Calculated properties

Compound & Case & Theory & Remark & Infrared band strength per cell for out-of-plane polarisation [km/mol] \\
\hline
clean Si$_{0.5}$Ge$_{0.5}$(001)-(2×1) surface & band of the scissor of AsH2 bonded to Si (one mode per cell) at the reacting site after the step AsH3(g) → AsH2* + H* (at the two atoms of one dimer (bare Si and bare Si)), 2.5 nm² surface cell & r²SCAN+rVV10 & not checked against measurements; the product may have lower forms & 1.0 \\
bare Mo(110) & band of the symmetric Mo-C stretch of CH bonded to two C and two Mo (mixed with the Mo-C stretch of CH bonded to two C and Mo; skeletal bend at CH bonded to two C and two Mo; one mode per cell) at the reacting site before the step C5H5* → C5H4* + H* (earlier: Cp is adsorbed alone), 1.1 nm² cell & r²SCAN+rVV10 & not checked against measurements & 0.1 \\